DFT results

Ca adatom on a free-standing 1T-PtSe2 monolayer containing a single top-layer Se vacancy | RPBE on r2SCAN+rVV10 geometries (remark: not checked against measurements) | penetration barrier from above, relative to the landing site: 1.73 eV | through-layer migration barrier for an atom landing on the lower face, relative to its landing site: 1.47 eV
antipolar o-ZrO2 (001) film (Pbca, freestanding, 6 cation layers thick), indexed on a 10.1 × 5.3 × 5.1 Å cell, clean surfaces, 1 La substituting for Zr and 1 interstitial H per 53 Å² cell, dopants in the surface cation layer | r2SCAN on r2SCAN+rVV10 geometries (remark: not checked against measurements; includes a lasting rearrangement of the host) | solution energy E_sol referenced to h-La2O3, H2O and m-ZrO2: -2.186 eV per La | change in vacuum-level discontinuity on dopant incorporation (surface near the dopants minus remote surface): -0.37 eV